Calculated properties

With Meep, on r²SCAN+rVV10 with the gap of HSE06, we obtain for LiAlTe2 (space group I-42d) a wire-grid PER at 248 nm of 44.8 dB and a wire-grid polarizer transmittance at 248 nm of 32 %.
With Meep, on r²SCAN with the gap of HSE06, we obtain for LiBa2SrGaP2H2S (space group Pmm2) (gap: HSE06, wavelength: 248, period: 100, width: 30, height: 150) a wire-grid PER at 248 nm of 44.1 dB and a wire-grid polarizer transmittance at 248 nm of 42 %.